Simulation summary

Q: What does rVV10 give for ordered Sn0.125Si0.875 (space group P-4m2) ((001) biaxial strain, ε = -0.5%)?
A: The volume is 22.2 Å³ per atom.

Q: What does r2SCAN+D3(BJ) give for Cs3KAu2AsP (space group Pm) (remark: doubtful: it includes the strain energy of another functional's geometry)?
A: The formation energy is -0.58 eV per atom.

Task: estimate the HSE12+SOC result for Zn5S2Se2Te (space group R3m) (-1.5% biaxial strain in the (10-10) plane).
Answer: volume 22.4 Å³ per atom

Q: What does r2SCAN-L give for Ti2S (space group P-3m1)?
A: The formation energy is -1.01 eV per atom.